First-principles data

Q: What does r²SCAN on HSE06 geometries give for a zinc-vacancy complex in diamond cubic Si (charge -1, spin 1/2, about Cs symmetry, nucleus: Si with 4 Si at 2.36 to 2.38 Å, 4.01 Å from the atom with the most spin) (remark: the isotropic part lacks core polarization)?
A: The A_iso(²⁹Si) is -14.3 MHz and the b(²⁹Si) (A∥ = a + 2b) is -2.01 MHz.